First-principles data

Q: What does r2SCAN ΔSCF on r2SCAN+rVV10 geometries give for a Nb atom (bonded to 5 Cl, and to O of the surface) of intact adsorbed NbCl5 on am-HfO2 with a surface OH concentration of 6.7 per nm² (adsorbed at a surface density of 0.84 × 10¹⁴ per cm²) (remark: not checked against measurements; one small patch, and a learned potential made the glass; a bond of the surface opens; less sure, as electrons probably drifted into a level that the hole pulls down; less sure for a transition metal in a compound)?
A: The Nb 3d5/2 binding energy shift relative to Nb bonded to 5 Cl in gas-phase NbCl5 is -2.68 eV and the Nb 3d5/2 BE shift due to final-state effects, referenced to Nb with 5 bonded Cl neighbors in NbCl5 vapor is -1.00 eV.

Q: What does r²SCAN give for a free-standing (010) slab, 0.62 nm thick, of TiSi2 (Fddd, No. 70) (a < b < c, 9 atomic layers thick, both surfaces Si-terminated and cut 0.72 Å above the next Ti layer, ordered H adlayer of 4.9 atoms/nm² on the top surface, transport along [10-1] at 300 K) (remark: not checked against measurements)?
A: The ballistic conductance per unit width at E − EF = -0.2 eV is 3.09 G₀/nm, the ballistic conductance per unit width at E − EF = -0.1 eV is 2.60 G₀/nm, the ballistic conductance per unit width at E − EF = +0.1 eV is 2.54 G₀/nm and the ballistic conductance per unit width at E − EF = +0.2 eV is 3.64 G₀/nm.